We ran AM05 on Li₂SrGeSe₄ (I4̄2m) and found that its E_f is -1.12 eV per atom.
We ran DFT-r2SCAN on IrRh3Ni12 (Imm2) and found that its E_f is 0.30 eV per atom.
We ran mBEEF on BiZnSbO (P4/nmm) (remark: doubtful: it includes the strain energy of another functional's geometry) and found that its E_f is -0.44 eV per atom.
When YScSb (P4/nmm) is calculated with WC, the E_f is -0.95 eV per atom.
We ran MACE-MPA-0 (machine-learned potential) on VRu₅ (Cmmm) and found that its E_f is 0.00 eV per atom.
When Hf₂C₃ (Cmcm) is calculated with MS-PBEl, the E_f is -0.08 eV per atom.
When Ba₂Ir₃O₈ (C2/m) is calculated with DFT-r2SCAN, the E_f is -1.59 eV per atom.
When SbTeO (I4/mmm) is calculated with optB86b-vdW (remark: doubtful: it includes the strain energy of another functional's geometry), the E_f is -0.68 eV per atom.